First-principles data

At the r²SCAN molecular dynamics level, the recoil ejection of O from the surface of α-quartz SiO2(0001) with 9.7 F per nm² (single recoil event of 12.62 eV, O knocked outward at 0° to the surface normal, starting 1.87 Å below the highest atom, 2 O-Si bonds to the substrate, 1.44 nm² supercell at 0 K) shows a local magnetic moment in the atomic spheres of the O at 4.5 fs of 0.00 Bohr magnetons, a local magnetic moment in the atomic spheres of the O at 9.67 fs of 0.00 Bohr magnetons, a local magnetic moment in the atomic spheres of the O at 16.24 fs of 0.44 Bohr magnetons, a local magnetic moment in the atomic spheres of the O at 25.05 fs of 1.19 Bohr magnetons, a local magnetic moment in the atomic spheres of the O at 34.27 fs of 1.31 Bohr magnetons and a local magnetic moment in the atomic spheres of the O at 48.98 fs of 1.40 Bohr magnetons.

According to r²SCAN molecular dynamics, the recoil ejection of O from the surface of fluorinated monoclinic HfO2(001), with 7.6 bridging F per nm² (kick along the outward normal to the O atom, which has 3 O-Hf bonds to the surface and lies 1.71 Å below the highest atom, 1.06 nm² cell at 0 K, one trajectory after a recoil of 12.16 eV) has a local magnetic moment in the atomic spheres of the O at 45.47 fs of 1.21 Bohr magnetons, a local magnetic moment in the atomic spheres of the O at 58.73 fs of 1.33 Bohr magnetons and a local magnetic moment in the atomic spheres of the O at 74.39 fs of 1.40 Bohr magnetons.